At the DFT-HSE06 level, a two-dimensional structure of ZnMgCd2Cl8 (remark: doubtful: it includes the strain energy of another functional's geometry) shows a ΔE_mix vs. isostructural 2D CdZnCl4 and 2D CdMgCl4 of 0.548 meV atom⁻¹.